a collision-limit estimate on r²SCAN-D4//PBE0-D3(BJ) predicts that the gas-phase reaction In(acac) → In + acac (acac: acetylacetonato) (remark: not checked against measurements; spin-orbit coupling is treated only roughly) has a log10 of an upper bound on the high-pressure rate constant in s⁻¹ (200 °C) of -24.3, a log10 of an upper bound on the high-pressure rate constant in s⁻¹ (300 °C) of -17.1 and a log10 of an upper bound on the high-pressure rate constant in s⁻¹ (400 °C) of -12.0.
r²SCAN predicts that the point defect Ag_Al in α-Al2O3 (No. 167) (remark: the spin is unsure) has a unpaired electrons (charge +2) of 0.0, a unpaired electrons (charge +1) of 1, a unpaired electrons (charge 0) of 2, a unpaired electrons (charge -1) of 1, a unpaired electrons (charge -2) of 0.0 and a local moment on the Ag atom (charge +1, in its PAW sphere) of 0.33 μB.
ωB97M-V/SMD//B3LYP-D4 predicts that the aqueous cleavage of the Al-N bond of [Al(OH)3-NH2]⁻ (a cluster model of AlN in an alkali) by water (hydrolysis pathway, in pure water, 3 extra water molecules treated explicitly) (remark: this method missed its lab check; the metal has fewer neighbors than in many solids, so may react far more easily than its film; the metal may hold too few waters; ωB97M-V's barriers on metals are below measured ones) has a Gibbs energy barrier at 25 °C (largest rise from the reactants or any minimum reached first) of 5.9 kJ/mol and a log10 of the Eyring rate per bond in s⁻¹ (25 °C, in pure water) of 11.8.
rev-vdW-DF2 predicts that the dissociation step *Co(CO)2 → *Co(CO) + *CO on the (100) facet of CoSi terminated by both Co and Si (remark: this method puts whole depositions too far uphill) has a reaction energy (each species adsorbed separately) of 0.09 eV.
rev-vdW-DF2 predicts that the reaction HCl* → Cl* + H* on Si-terminated CoSi2(111) precovered with 5.4 SiCl per nm² (periodic surface cell of 1.12 square nanometres) has a Cl-H distance in the transition state (breaking bond) of 1.52 Å, a magnitude of the transition state's imaginary frequency (rigid slab) of 603 cm-1, a net Bader charge on the adsorbate in the transition state of -0.26 e and a zero-point correction to the forward barrier of -0.10 eV.
r²SCAN+rVV10 predicts that the reaction Mo(NtBu)2(NMe2)2 → Mo(NtBu)2(NMe2)* + NMe2* (Mo(NtBu)2(NMe2)2 = bis(tert-butylimido)bis(dimethylamido)molybdenum) at a full inhibitor layer of bis(dimethylamino)dimethylsilane (bound by SiMe2(NMe2)2 → SiC4H12N* + C2H6N*; 1.1 per nm²) on clean (100)-oriented TiN surface (1.78 nm² periodic slab model) (remark: not checked against measurements; a product has no bond to the surface, and might desorb) has a reaction energy (from the separated reactants to the adsorbed products) of -0.20 eV.
PBEsol + Kubo-Greenwood gives randomly placed interstitial O atoms in Al3Zr (I4/mmm) (D023 structure, 2.9 per 100 lattice sites, atoms at rest, averaged over directions) (remark: not checked against measurements) a residual resistivity of 84.2 μΩ cm and a residual resistivity per defect concentration of 29 μΩ cm per % of sites.
HSE06 gives interstitial Ti in monoclinic ZrO2 (P21/c) (remark: a lower state may be missing; this method missed its lab check) a highest stable charge of 4 e.
HSE06 ΔSCF on r²SCAN+rVV10 geometries gives an F atom (in F6Mo; bonded to Mo, and to In of the surface; one of 2 alike) of reacted MoF6 (turned into F6MoO (with O from the slab, on In and Zn)) on am-InGaZnO4 with a surface OH concentration of 6.9 per nm² (θ = 0.86 nm⁻²) (remark: not checked against measurements; one small patch, and a learned potential made the glass; the surface is metastable, as it has a lower form; other products may be lower) a core-level F 1s binding-energy shift (relative to F bonded to Mo in gaseous MoF6) of -3.50 eV.
RPBE//rev-vdW-DF2 predicts that the reaction CNH2* → CNH* + H* on Al/Sc-terminated Al3Sc(111) (remark: not checked against measurements) has a reaction energy (each species adsorbed separately) of 0.19 eV.
r²SCAN+rVV10 predicts that a surface O atom (bonded to 2 Hf, and to In of the adsorbate; level with the adsorbate-free surface's top heavy atom) beside intact adsorbed InMe3 on clean monoclinic HfO2(-111) slab (θ = 0.76 nm⁻²) has a shortest bond length O-Hf of 2.01 Å, a longest bond length O-Hf of 2.07 Å and a bond length O-In (to the adsorbate) of 2.16 Å.
ωB97M(2)//PBE0-D3(BJ) gives the gas-phase reaction SiMe3(OH) → SiMe3 + OH (remark: not checked against measurements) a bond dissociation enthalpy at 298 K of 549.1 kJ/mol.